Simulation summary

Crystal  Symmetry  System  Functional  Result
ordered MgI0.25Br1.75  -  two-dimensional crystal  LDA  avg. NN distance rNN 2.656 angstrom; out-of-plane distance between the outermost atoms 3.286 angstrom; length of lattice vector a 7.594 angstrom; average distance from I to its 3 nearest neighbors 2.843 angstrom; average distance from Br to its 3 nearest neighbors 2.642 angstrom
monoclinic TiTaGe2Si2  C2, monoclinic  -  PBEsol  DOS within ~0.2 eV of EF 0.285 states/eV per atom
tetragonal Cu2ZnGeSe4  I-4, tetragonal  -  LDA  C33 102.8 GPa; C44 43.76 GPa
cubic CuAg3I4  P-43m, cubic  -  WC  formation energy -0.34 eV per atom